Calculated properties

crystal, symmetry, case, theory, remark, result
HfNH, #216, -, rev-vdW-DF2, without LO-TO splitting, top zone-centre optical mode 1202 cm^-1
HfNbC2, R3m, -, PET-OMat-S (machine-learned potential), -, minimum optical phonon frequency ω_min at the Γ point (imaginary modes negative) 139.8 cm^-1
Ru4GeSi, P4/mmm, -, HISS, -, atomic volume 14.6 A^3/atom
La2CuSiAl6, #99, -, PBEsol, -, compression modulus 84 GPa
Ba3Cd3SbAs2H3, R3, -, HSE06, -, atomic volume 24.2 A^3/atom
IrRh2P3I5Cl, Cm, -, MACE-MPA-0+D3(BJ) (machine-learned potential), -, atomic volume 25.1 A^3/atom
InSc3O6, #148, -, HSE06, -, theoretical min. direct gap 5.952 eV
Si6CSn2Ge3, #5, "(001) plane strained biaxially by +1.6%, remaining dimensions unchanged", HISS, -, theoretical band-gap energy 0.73 eV